GGA-PBEsol run on Si substituting for Cu at the (211) twin boundary in θ-CuAl2, 1.36 solute atoms per nm² (remark: not checked against measurements; may include another fault beside the boundary) finished: ΔE_seg, most stable site, referenced to the like site in bulk CuAl2 (negative for binding) = -0.18 eV